DFT results

Formula; Space group; System; Functional; Remark; Result
Fe2O2(TeO3); P21/c, monoclinic; -; DFT-r2SCAN; -; "Neel temperature 328 K; maximum spin wave speed c_max 19 km/s"
CuGaSiSe4; I-4, tetragonal; hole carriers; HSE06+SOC; -; "Seebeck coefficient S at T = 900 K and doping concentration 1e+18 cm⁻³ 788 μV/K; Seebeck coefficient S at T = 900 K and doping concentration 1e+19 cm⁻³ 590 μV/K; Seebeck coefficient S at T = 900 K and doping concentration 1e+20 cm⁻³ 392 μV/K; Seebeck coefficient S at T = 900 K and doping concentration 1e+21 cm⁻³ 202 μV/K"
BaIrSnGe2; I4mm; 193Ir Mössbauer spectrum; DFT-r2SCAN; -; "Mössbauer quadrupole splitting of iridium 0.24 mm/s; electric field gradient V_zz at Ir 1.54 ×10²¹ V/m²; Ir-site field-gradient asymmetry parameter 0.00"
ZnGaSnSb3; Imm2, orthorhombic; hole carriers; r2SCAN+SOC; The undoped crystal's own electrons and holes change the coefficient by 10 μV/K or more up to 10¹⁹ per cm³ at 300 K, up to 10²⁰ at 600 K and up to 10²⁰ at 900 K, and the second set's often at heavier doping and lower temperature too. Those values, of which some even have their sign reversed, hang on the gap, and on giving electrons and holes the same relaxation time. r2SCAN can close a real gap; peak thermoelectric power factor per relaxation time at 900 K 35 ×10¹⁰ W/(m K² s)
Ca2Ir3Zn; R-3m, rhombohedral; -; DFT-r2SCAN; -; "electric field gradient V_zz at Ir -25.9 ×10²¹ V/m²; Ir-site field-gradient asymmetry parameter 0.60"
MnAlSi; Pnma, orthorhombic; n-type conduction; HSE06+SOC; -; "Seebeck coefficient S at T = 600 K and doping concentration 1e+18 cm⁻³ -683 μV/K; Seebeck coefficient S at T = 600 K and doping concentration 1e+19 cm⁻³ -486 μV/K; Seebeck coefficient S at T = 600 K and doping concentration 1e+20 cm⁻³ -296 μV/K; Seebeck coefficient S at T = 600 K and doping concentration 1e+21 cm⁻³ -150 μV/K"
CdxZn1−xSnAs2 (x = 0.25); I-42d, tetragonal; random-alloy phase; DFT-HSE06; -; computed energy band gap 0.62 eV
Ti4Ni2O; Fd-3m; -; PBE+D3; -; "spin magnetic moment μ_S on the titanium atom 0.14 μB; spin magnetic moment μ_S on the nickel atom 0.07 μB"
Ti2NbV; F-43m, cubic; -; DFT-r2SCAN; -; Curie-Weiss temperature θ_CW 1190 K
amorphous Te0.71Se0.21Ga0.08; -; -; r2SCAN+rVV10; -; formation energy relative to the pure elements -0.010 eV/atom
Sr2Ir2InSi; P4mm; 193Ir Mössbauer spectrum; DFT-r2SCAN; -; "Mössbauer quadrupole splitting of iridium 1.84 mm/s; electric field gradient V_zz at Ir 10.6 ×10²¹ V/m²; Ir-site field-gradient asymmetry parameter 0.89"
Ir2Ge3; R-3c; -; DFT-r2SCAN; -; "lowest plasmon frequency 18.81 eV; width of the hyperbolic region 0.00 eV"
CrP2S6; R3, rhombohedral; -; r2SCAN+SOC; -; "magnetocrystalline anisotropy energy per unit volume -0.032 MJ/m³; magneto-crystalline anisotropy energy E_MCA -0.037 meV per magnetic atom"
Ba2Sr6Au; Fm-3m; -; DFT-r2SCAN; -; transport spin polarization 31 %
Sr2CuRhO5; Cmc21; -; DFT-r2SCAN; -; Curie-Weiss temperature θ_CW -50 K
chalcopyrite MgGeAs2(001) covered by tetragonal MgSiAs2(001), fit 2; -; -; r2SCAN+rVV10 with dielectric-dependent hybrid r2SCAN band edges; not checked against measurements; CBO (MgSiAs2 − MgGeAs2) 0.09 eV
TiFeAl; Pnma, orthorhombic; -; DFT-r2SCAN; -; mean spins by Hirshfeld partitioning (Fe) 1.94 μB
2D heterostructure BiTeBr/phosphorene; -; -; r2SCAN+rVV10 with HSE06 band edges; unreliable, as it has next to no gap; CBO (BiTeBr − phosphorene) -1.814 eV
CaZnFe(AsO4)2(O2); P-1, triclinic; -; DFT-HSE06; -; "max. abs. magnetic moment per Fe atom (within atomic spheres) 4.00 μB; max. abs. magnetic moment per O atom (within atomic spheres) 0.35 μB"
AgHf(BO3)2; C2/c; -; r2SCAN shifted to the HSE06 gap; -; direct optical absorption coefficient α at λ = 589 nm 16 per μm
LaMgMnGe2; I-4m2; -; r2SCAN+SOC; -; "Mn orbital moment for magnetization along the c axis 0.017 μB; Ge orbital moment for magnetization along the c axis 0.003 μB; orbital moment per La atom (M ∥ a) -0.013 μB; orbital moment per Mn atom (M ∥ a) 0.014 μB; orbital moment per Ge atom (M ∥ a) 0.001 μB"
C13H13N4O7P; P-1; -; r2SCAN+rVV10; -; "⟨q_Bader⟩(C) 0.15 e; ⟨q_Bader⟩(H) 0.11 e"
Li3Fe2Cl8; C2/m; -; DFT-HSE06; -; computed energy band gap 0.56 eV
Sr8Rh3IrO16; I-4, tetragonal; -; DFT-r2SCAN; -; Fermi-level density of states g(E_F) in the presence of SOC 0.28 per eV per atom
tetragonal YSi2(001) covered by hexagonal MoN(10-10); -; -; r2SCAN+rVV10; the work of separation and contact potential missed their lab checks; "interface separation energy 2.57 J m⁻²; contact potential difference (CPD) 0.34 eV"
AuSn2P; R3m, rhombohedral; 197Au Mössbauer parameters; DFT-r2SCAN; -; "Mössbauer quadrupole splitting of gold -1.02 mm/s; electric field gradient V_zz at Au -9.58 ×10²¹ V/m²; Au-site field-gradient asymmetry parameter 0.00"
CrRe2O8; C2/m; -; r2SCAN+SOC; -; "chromium orbital moment m_orb for the [1 0 0.46] spin direction -0.059 μB; rhenium orbital moment m_orb for the [1 0 0.46] spin direction -0.015 μB; chromium orbital moment m_orb for the [−0.12 0 1] spin direction -0.026 μB; rhenium orbital moment m_orb for the [−0.12 0 1] spin direction -0.005 μB"
Ba3InRh2O9; P63/mmc, hexagonal; -; r2SCAN shifted to the HSE06 gap; -; "ordinary index n_o at 589 nm (E ⊥ c) 2.22; index of refraction for c-polarized light (589 nm) 0.27"
Pd5PtAl2; Pbam, orthorhombic; -; DFT-r2SCAN; -; "electric field gradient V_zz at Pt -10.8 ×10²¹ V/m²; Pt-site field-gradient asymmetry parameter 0.17; Al-site field-gradient asymmetry parameter 0.05"
PtAuGa2; C2/m, monoclinic; 197Au Mössbauer parameters; DFT-r2SCAN; -; "Mössbauer quadrupole splitting of gold -3.74 mm/s; electric field gradient V_zz at Au -35.2 ×10²¹ V/m²; Au-site field-gradient asymmetry parameter 0.04"
BaLa2O4; Pnma; holes; r2SCAN+SOC; -; "peak thermoelectric power factor per relaxation time at room temperature 7.7 ×10¹⁰ W/(m K² s); peak thermoelectric power factor per relaxation time at 600 K 13 ×10¹⁰ W/(m K² s); peak thermoelectric power factor per relaxation time at 900 K 14 ×10¹⁰ W/(m K² s)"
Sc5Ir2; C2/c, monoclinic; -; DFT-r2SCAN; -; "electric field gradient V_zz at Ir 21.4 ×10²¹ V/m²; Ir-site field-gradient asymmetry parameter 0.66; magnitude of C_Q(Ir) 422 MHz; highest Ir NQR frequency 226 MHz"